Compound  Space group  Functional  Remark  Result
CsAsF$_6$  R-3  r²SCAN  -  Cs 5p electron count per atom (filled states) 6.0; barycentre of the filled part of the Cs 5p band referenced to the valence band edge E$_v$ -3.18 eV; As 4s electron count per atom (filled states) 0.6; barycentre of the filled part of the As 4s band referenced to the valence band edge E$_v$ -8.16 eV; As 4p electron count per atom (filled states) 0.9; barycentre of the filled part of the As 4p band referenced to the valence band edge E$_v$ -4.39 eV
Al$_3$Ta$_2$  Fdd2  r²SCAN  -  reflectivity (450 nm) 48 %; reflectivity (550 nm) 48 %; reflectivity (633 nm) 48 %; reflectivity (650 nm) 48 %
Mn$_2$Ti Laves phase  -  r²SCAN  -  wavelength at the reflectance minimum 480 nm; dip reflectivity R$_{dip}$ 53 %
Ba2SrAs  R3m  r2SCAN+rVV10  metallic, and in good metals electrons carry most of the heat  bulk/shear modulus ratio 2.32; longitudinal wave velocity 2.46 km s⁻¹; speed of sound (transverse waves) 1.29 km s⁻¹; average speed of sound 1.44 km s⁻¹; characteristic Debye temperature Θ 114 K; κ$_{ph}$,min 0.20 W m-1 K-1
MgAg$_3$F$_6$  P2$_1$/c  r²SCAN  -  elastic stiffness C11 94.9 GPa; elastic stiffness C12 74.5 GPa; elastic stiffness C13 60.5 GPa; elastic stiffness C22 111 GPa; elastic stiffness C23 56.6 GPa; elastic stiffness C33 85.7 GPa
Li2Sc2TiS6  C2/m  r²SCAN  -  electron band mass 1.00 m0
GaPtRhFe  I-4m2  r²SCAN  -  formation energy -0.5 eV/atom
CeCsP$_4$O$_{12}$  P2$_1$  r2SCAN+U  -  ⟨V$_{Bader}$⟩(Cs) 38.1 Å^3; ⟨V$_{Bader}$⟩(Ce) 17.4 Å^3; ⟨V$_{Bader}$⟩(P) 2.9 Å^3; ⟨V$_{Bader}$⟩(O) 17.0 Å^3